Simulation summary

At the HSE06 level, the (111) surface of Sc6In2N (Fm-3m) (20.6 Å film) shows a density of states within about 0.2 eV of the Fermi energy of 0.753 states/eV per atom.
At the r2SCAN level, MnTaB4 (P6/mmm) shows a density of states within about 0.4 eV of the Fermi energy of 0.243 states/eV per atom and a highest spin moment of any atom of 2.584 Bohr magnetons.
According to r2SCAN, ordered Sr2InAu3Sn3.5Ge0.5 (I-42m) has a density of 8.733 g/cm3, an average nearest-neighbour interatomic distance of 2.894 Å, a mean Sn–neighbor distance (4 nearest neighbors) of 2.825 Å and a mean Ge–neighbor distance (4 nearest neighbors) of 2.716 Å.
According to MACE-MPA-0 (machine-learned potential), In5AgNi2Pd2 (P3m1) has an elastic constant C44 of 32.95 GPa, a ν_H of 0.324, a longitudinal sound speed in the polycrystalline material of 3.841 km s⁻¹, a v_t (polycrystal) of 1.960 km s⁻¹ and an elastic Debye temperature θ_D of 244.0 K.
At the r2SCAN level, a (110)-oriented Sn6GaBa2 surface (Fm-3m) (film thickness 14.4 Å) shows an average nearest-neighbour interatomic distance of 3.094 Å, a film thickness t from the outermost nuclear positions of 13.69 Å and a shortest interatomic distance of 2.881 Å.
At the PET-OMat-S (machine-learned potential) level, In2CrSe2S2 (Imma) shows a bulk modulus of 52 GPa.
According to HSE06, the (010) surface of NbW2Mo3 (Cmmm) (9.5 Å film) (remark: doubtful: it includes the strain energy of another functional's geometry) has a surface energy of 4.5 J/m^2.
According to AM05, MnMoV6 (Cmmm) has a density of states within about 0.4 eV of the Fermi energy of 1.164 states/eV per atom.